We ran r2SCAN on TiNbMo3Al in No. 38 and found that its density of states within about 0.2 eV of the Fermi level is 0.920 states/eV per atom, its Drude plasma energy (mean over directions) is 3.903 eV and its resistivity times mean free path, ρλ (mean over directions) is 11.05 10⁻¹⁶ Ω m².
When LiAu2SbS4 in No. 82 is calculated with optB86b-vdW, the formation energy is -0.29 eV/atom.
When Ga4NAs2P in No. 121 is calculated with r2SCAN, the formation energy is -0.37 eV/atom.
When ZnAsS3 in No. 12 (+1% (001) biaxial strain) is calculated with r2SCAN+D3(BJ), the lowest optical phonon at the zone centre (negative if imaginary) is 50.24 cm⁻¹.